{"formula": "4H-SiC", "sg": "P63mc", "case": "Ni on Si's site, 4H polytype, hexagonal (h) Si site, charge -1, 3 unpaired electrons, no free-carrier scattering, 1e20 defects/cm³, averaged over directions", "xc": "r2SCAN + T-matrix and Boltzmann transport", "remark": "this method missed its lab check on dopants that give free carriers; leaves out scattering by the defect's spin or reorientation", "κ_lat at 300 K with the defects modeled as pure mass disorder [W m-1 K-1]": 271}